{"formula": "RbMoRuAs2", "sg": "I-4m2", "case": "+0.8% uniaxial strain along [110]", "xc": "GGA-PBE", "density of states within about 0.2 eV of the Fermi energy [states/eV per atom]": 0.610, "ΔE vs. the undeformed cell [meV/atom]": 0.150, "σ (uniaxial, tension positive) [GPa]": 0.435}
{"formula": "SnNiPF", "sg": "P4/mmm", "case": "at p = 8 GPa", "xc": "TPSS", "density of states within about 0.2 eV of the Fermi energy [states/eV per atom]": 0.869, "average Fermi velocity [10⁵ m/s]": 2.532, "DOS spin polarization near E_F [%]": -79.47, "largest local magnetic moment (spin contribution) [Bohr magnetons]": 0.697}
{"formula": "CdHgSbCl", "sg": "P3m1", "case": "at p = 0.5 GPa", "xc": "revPBE+D3(BJ)", "density of states within about 0.2 eV of the Fermi energy [states/eV per atom]": 0.227}
{"formula": "Zn2Ga2Te5", "sg": "P-3m1", "xc": "PBE+D3", "density of states within about 0.2 eV of the Fermi energy [states/eV per atom]": 0.407}